Computed values

Q: What does Boltzmann transport at a constant relaxation time (r2SCAN's bands fitted to HSE06's, with spin-orbit coupling) give for Ba3OSi in I4/mcm (temperature: 300, bands: hse06, doping: 20)?
A: The Seebeck coefficient with 10²⁰ holes per cm³ at 300 K from the bands alone is 113 μV/K, the conductivity mass with 10²⁰ holes per cm³ at 300 K is 0.39 mₑ, the complexity factor with 10²⁰ holes per cm³ at 300 K is 3.5, the peak power factor with holes at 300 K for 10 fs is 9.5 μW/(cm K²), the peak power factor with holes at 300 K for 10 fs along the best axis is 11.0 μW/(cm K²) and the ratio of the best axis's peak power factor with holes at 300 K to the worst axis's at that doping is 1.3.

Task: estimate the Boltzmann transport at a constant relaxation time (r2SCAN's bands fitted to HSE06's, with spin-orbit coupling) result for stannite Cu2HgSnTe4 (temperature: 300, bands: hse06, doping: 20).
Answer: Seebeck coefficient with 10²⁰ holes per cm³ at 300 K from the bands alone 86 μV/K, conductivity mass with 10²⁰ holes per cm³ at 300 K 0.46 mₑ, complexity factor with 10²⁰ holes per cm³ at 300 K 1.7, peak power factor with holes at 300 K for 10 fs 4.6 μW/(cm K²), peak power factor with holes at 300 K for 10 fs along the best axis 5.3 μW/(cm K²) and ratio of the best axis's peak power factor with holes at 300 K to the worst axis's at that doping 1.3